Compound	Case	Method	Remark	Result
amorphous In-Zn-O with In:Zn = 1:2	O atom (bonded to 3 In and 1 Zn; to 2 In and 1 Zn without the defect; 3.57 Å from the defect) at an O vacancy holding one H (charge -1; as H on metal; the missing O was bonded to 2 In and 2 Zn; nearest metals Zn at 1.9 Å, Zn at 2.0 Å, In at 2.2 Å, In at 2.4 Å and Zn at 3.3 Å)	r²SCAN	not checked against measurements; a learned potential made the glass; it may ionize in a larger cell; metals trap two of the electrons, and in HSE06 such forms are almost never as stable as charge +1; without the cell's charged background, about 0.2 eV higher per unit of positive charge; with the core hole its sign may differ	O 1s binding energy shift without final-state effects, relative to the O average in the defect-free film -0.27 eV; O 1s binding energy shift in the initial-state approximation, relative to the same atom without the defect 0.07 eV
Ti-alloyed polar Pca2₁ ZrO2 with Ti on 6.25% of cation sites	(001) thin film under +2% biaxial strain, one quasirandom Zr30Ti2O64 supercell	r2SCAN+rVV10	-	average volume per cation 34.64 Å3; ⟨δ_polar⟩ of the anions from fluorite sites 0.238 Å; average in-plane stress (positive = tensile, negative = compressive) 6.9 GPa